Calculated properties

RPBE//rev-vdW-DF2 predicts that MoO2(CH3)Br(ads) → MoO2Br(ads) + CH3(ads) on Mo(321) (remark: further bonds break past the saddle) has an activation barrier from the adsorbed reactant of 0.36 eV.